vdW-DF3-opt2 run on MoPAs (space group Cmc2_1) finished: density of electronic states g(E) within roughly 0.2 eV on either side of the Fermi level = 0.180 states/eV per atom
r2SCAN run on ZnZrIrNi (space group F-43m), on the lattice of MgZrIrNi finished: density of electronic states g(E) within roughly 0.2 eV on either side of the Fermi level = 0.609 states/eV per atom, Fermi-surface average of v_F = 4.148 10⁵ m/s
HSE06 run on barium nickel germanide BaNiGe (space group P4/nmm) finished: density of electronic states g(E) within roughly 0.2 eV on either side of the Fermi level = 0.574 states/eV per atom
r2SCAN+SOC run on BaCaAg2Sn2 intermetallic (space group Imm2), biaxially strained by -1.5% in the (100) plane finished: density of electronic states g(E) within roughly 0.2 eV on either side of the Fermi level = 0.269 states/eV per atom, E_strained − E_unstrained = 3.089 meV per atom, half-trace of the in-plane stress tensor (compression negative) = -1.220 GPa
PBEsol run on lead arsenide Pb3As4 (space group P-43m) finished: density of electronic states g(E) within roughly 0.2 eV on either side of the Fermi level = 0.271 states/eV per atom, isotropic shear modulus μ (Hill approximation) = 13.36 GPa, Young's modulus (Voigt–Reuss–Hill average) = 34.66 GPa, elastic stiffness constant C11 = 41.82 GPa, elastic stiffness constant C12 = 21.81 GPa, elastic stiffness constant C44 = 16.22 GPa
PBEsol run on CuVO3 (space group Cmcm) finished: density of electronic states g(E) within roughly 0.2 eV on either side of the Fermi level = 0.297 states/eV per atom
r2SCAN run on WTaTiC3 (space group P-6) finished: density of electronic states g(E) within roughly 0.2 eV on either side of the Fermi level = 0.901 states/eV per atom
LDA (VWN) run on VPt2Al intermetallic (space group Fm-3m) finished: density of electronic states g(E) within roughly 0.2 eV on either side of the Fermi level = 1.248 states/eV per atom, Fermi-surface average of v_F = 2.505 10⁵ m/s, degree of spin polarisation around E_F = 43.33 %, highest spin moment of any atom = 1.263 μ_B